First-principles data

Within DFT (r2SCAN), In2Al2N3As (space group Pm) is found to have a theoretical gap between filled and empty levels of 0.000 eV.
The neutral V_Sn defect (next to 3 S and 3 Se) in Sn3SSeTe (space group P3m1) (supercell of 24 atoms) was studied in DFT-PBEsol, where its theoretical gap between filled and empty levels equals 0.000 eV.
Within WC, a neutral P-on-As antisite (site 1 of 2) in In3PAs2 (space group P3m1) (24-atom cell) is found to have a theoretical gap between filled and empty levels of 0.000 eV.
HfTiSn2S8 (space group C2/m) was studied in DFT (LDA), where its theoretical gap between filled and empty levels equals 0.034 eV.